When Ag2AlGaO4 (space group C2/m) is calculated with vdW-DF2 (remark: doubtful), the direction-averaged hole mass m$_{h}$ (harmonic mean) is 2.191 mₑ.
We ran DFT-r2SCAN on triclinic C$_{3}$H$_{5}$NTe$_{2}$ (space group #2) (remark: doubtful) and found that its direction-averaged hole mass m$_{h}$ (harmonic mean) is 2.497 mₑ.